zinc blende SiC, substitutional cadmium impurity at the carbon site (CdC), charge +1, 3 unpaired electrons, no free-carrier scattering; HSE06 (partly with r²SCAN force constants) + T-matrix and Boltzmann transport (remark: the same calculation in r2SCAN missed its lab check on dopants that give free carriers; the defect's scattering is probably a little low; leaves out scattering by the defect's spin or reorientation; may not be converged in the phonon mesh; rough, as it's largely extrapolated to long waves; from a small supercell, whose images affect the defect strongly); lattice thermal conductivity at 300 K (1e21 defects/cm³): 51.2 W/(m K)